Computed values

Ta2W9Mo (P-3m1) | GGA-PBEsol | density of states within about 0.4 eV of the Fermi level: 0.399 states/eV per atom | shear modulus (Hill average): 142.5 GPa | Young's modulus (Hill average): 369.5 GPa | elastic constant C11: 487.4 GPa | elastic constant C12: 202.5 GPa | elastic constant C13: 217.9 GPa